First-principles data

the second transition state in the aqueous cleavage of the B-O bond of B(OH)2-OSi(OH)3 (a cluster model of borosilicate glass) by HF2⁻ (1 further explicit water, etchant at 1 mol/L, associative path; at this point: B-O breaks and H transfer) was studied in ωB97M-V/SMD//B3LYP-D4, where its B–O(leaving group) Wiberg bond index equals 0.28, its IAO-derived charge of the boron center equals 0.98 e and its IAO-derived partial atomic charge on the O being displaced equals -0.89 e.
the second intermediate in the aqueous cleavage of the B-O bond of B(OH)F-OSi(OH)3 (a cluster model of borosilicate glass) by F⁻ with NH4⁺ (3 further explicit waters, etchant at 1 mol/L, its parts already together, associative path; at this point: adduct) was studied in ωB97M-V/SMD//B3LYP-D4, where its B–O(leaving group) Wiberg bond index equals 0.61, its IAO-derived charge of the boron center equals 1.03 e and its IAO-derived partial atomic charge on the O being displaced equals -0.79 e.